First-principles data

Compound  Symmetry  System  Functional  Cell volume per atom [Å³/atom]
Sr2Ni2Si5Ge  Amm2  at 6 GPa  r2SCAN  16.4
NaAl$_2$S$_3$I  No. 8  -2.25% biaxial strain in the (001) plane  r2SCAN  25.8
AlB2P2As  I-4m2  -1.5% biaxial strain in the (100) plane  r²SCAN+D4  14.6
ZnIn$_2$GeO$_6$  No. 164  -  rVV10  13.0